## Se<sub>2</sub>SnTe<sub>2</sub>Zr, freestanding sheet, +4.8% uniaxial strain along a shortest lattice vector, other dimensions held
DFT (PBEsol) results
2D uniaxial stress σ (positive in tension): 2.406 N/m

## GeSe (germanium(II) selenide), freestanding sheet, -1.6% uniaxial strain in its plane, at right angles to a shortest lattice vector
optB88-vdW results
2D uniaxial stress σ (positive in tension): -0.581 N/m

## CuAlTe<sub>2</sub> (copper aluminium ditelluride), freestanding sheet, +6% uniaxial strain in its plane, at right angles to a shortest lattice vector, other dimensions held
PW91 results
remark: doubtful
2D uniaxial stress σ (positive in tension): 2.800 N/m